First-principles data

[WC] Au5SiSb (space group P4/mmm, #123), Au_Si (q = 0) defect, 28-atom host supercell: N(E) within ~0.4 eV of E_F = 0.295 states/eV per atom
[HSE06] MnCo (space group Pmma, #51): N(E) within ~0.4 eV of E_F = 0.495 states/eV per atom
[HSE06] La2RhAu3Zn4 (space group P-4m2, #115): N(E) within ~0.4 eV of E_F = 0.477 states/eV per atom
[SCAN+rVV10] ZrAgAl (space group P63/mmc, #194): N(E) within ~0.4 eV of E_F = 0.711 states/eV per atom
[r2SCAN] Fe3Co4 (space group I4/mmm, #139), V_Co (q = 0) defect (14-fold site), 35-atom host supercell: N(E) within ~0.4 eV of E_F = 0.397 states/eV per atom, degree of spin polarisation around E_F = -35.09 %, total magnetic moment per cell = 78.36 Bohr magnetons, largest on-site spin moment = 3.097 Bohr magnetons
[r2SCAN] Ti2Ta2Co (space group I4/mmm, #139) (remark: doubtful: the average over energy may be far from the value at the Fermi level itself, and can even change the other way): N(E) within ~0.4 eV of E_F = 1.023 states/eV per atom
[r2SCAN] Zr4C2SiSn (space group P-6m2, #187): N(E) within ~0.4 eV of E_F = 0.355 states/eV per atom
[LDA] Ca2AuAg (space group Fm-3m): N(E) within ~0.4 eV of E_F = 0.629 states/eV per atom
[PBEsol] SrZnSi (space group P63/mmc, #194), C_i (q = 0) defect, 24-atom host supercell (remark: doubtful: the average over energy may be far from the value at the Fermi level itself, and can even change the other way): N(E) within ~0.4 eV of E_F = 0.296 states/eV per atom
[r2SCAN+SOC] Y4NiPd15P8 (space group C2): N(E) within ~0.4 eV of E_F = 0.381 states/eV per atom
[r2SCAN+D3(BJ)-ATM] Ti4NbAl5 (space group Cm, #8), V_Ti (q = 0) defect (next to 9 Al and 3 Ti), 30-atom host supercell: N(E) within ~0.4 eV of E_F = 0.733 states/eV per atom
[r2SCAN] PdPtNi2Ge2 (space group P21/m): N(E) within ~0.4 eV of E_F = 0.231 states/eV per atom
[PBEsol] NiAl3 (nickel trialuminide) (space group Pmmm, #47), Ge_Al defect (next to 10 Al and 2 Ni), substituted fraction x = 1/24: N(E) within ~0.4 eV of E_F = 0.383 states/eV per atom
[HSE06] Au3InGaSn (space group P21/m, #11): N(E) within ~0.4 eV of E_F = 0.292 states/eV per atom
[HSE06] Ta3MoAs3P (space group Cm, #8), V_Ta (q = 0) defect (site 3 of 3), 24-atom host supercell: N(E) within ~0.4 eV of E_F = 0.276 states/eV per atom
[MS0] L12 zirconium trialuminide, zirconium-site vanadium, substituted fraction x = 1/8: N(E) within ~0.4 eV of E_F = 0.436 states/eV per atom
[PBEsol] HgCrF6 (space group R-3, #148): N(E) within ~0.4 eV of E_F = 0.485 states/eV per atom, degree of spin polarisation around E_F = 100 %, largest on-site spin moment = 1.689 Bohr magnetons
[LDA] CoAlGe (space group P4/nmm, #129), Si_Ge defect, substituted fraction x = 1/8: N(E) within ~0.4 eV of E_F = 0.581 states/eV per atom, total magnetic moment per cell = 0.015 Bohr magnetons, largest on-site spin moment = 0.002 Bohr magnetons, degree of spin polarisation around E_F = 8.62 %
[PBEsol] α-molybdenum diboride (space group P6/mmm, #191), Zr_Mo defect, with 5.56% zirconium: N(E) within ~0.4 eV of E_F = 0.474 states/eV per atom
[r2SCAN] RuAl6 (space group Cmcm), In substituting for Al (site 3 of 3), 1 in 24: N(E) within ~0.4 eV of E_F = 0.258 states/eV per atom
[vdW-DF2] CuSn2S4 (space group Fd-3m, #227), S_Cu (q = 0) defect, 28-atom host supercell: N(E) within ~0.4 eV of E_F = 0.264 states/eV per atom
[PBEsol] HgGeSb2 (space group I-42d): N(E) within ~0.4 eV of E_F = 0.128 states/eV per atom, G_Hill = 20.49 GPa, Young's modulus E in the Hill approximation = 53.84 GPa, elastic stiffness coefficient c11 = 66.99 GPa, elastic stiffness coefficient c12 = 39.23 GPa, elastic stiffness coefficient c13 = 39.24 GPa
[r2SCAN] TiNbW4N6 (space group Pmm2, #25): N(E) within ~0.4 eV of E_F = 0.399 states/eV per atom
[HSE06] Ti2SbS (space group R3m, #160), Ge_Sb defect, substituted fraction x = 1/16: N(E) within ~0.4 eV of E_F = 0.484 states/eV per atom